First-principles data

HSE06 predicts that Cu4MnSe4 [I-42m] has a maximum atom-resolved spin moment of 4.127 Bohr magnetons.
r2SCAN gives Cs₂KNiF₆ [Fm3̄m] a maximum atom-resolved spin moment of 2.185 Bohr magnetons.